Calculated properties

a free-standing (0001) film of 7 cation layers cut from wurtzite (P63mc) ZnO (2×2 cell, with 2 × (OH⁻ added on the positive face and H⁺ added on the negative face), doped with 1 Be for Zn per 36 Å² cell, dopants in the outermost cation layer at the polarization's negative face) was studied in LDA on r2SCAN+rVV10 geometries (remark: not checked against measurements), where its solution energy (taking up wurtzite BeO and giving off wurtzite ZnO) equals 0.565 eV per Be. Within LDA on r2SCAN+rVV10 geometries, a freestanding (001)-oriented ZrO2 thin film 6 cation layers thick, cut from the ferroelectric orthorhombic Pca2_1 phase (bulk P ∥ c, 1×2 cell, 2 × [OH⁻(ads) on the +P face, H⁺(ads) on the −P face] + 1 Be_Zr + 1 V_O per 53 Å² cell, central layers doped) (remark: not checked against measurements; includes a rearrangement of a face) is found to have a solution energy (taking up wurtzite BeO and giving off monoclinic ZrO2) of 1.673 eV per Be. Within LDA on r2SCAN+rVV10 geometries, a freestanding anatase-phase (I41/amd) TiO2 nanosheet with (101) faces and 6 cation layers (2×1 surface cell, unpassivated surfaces, 1 Be_Ti and 1 V_O per 39 Å² supercell, dopants in the central layers of the slab) (remark: not checked against measurements) is found to have a solution energy (taking up wurtzite BeO and giving off rutile TiO2) of 2.368 eV per Be and a magnitude of the change on doping in the vacuum-level step of 0.17 eV.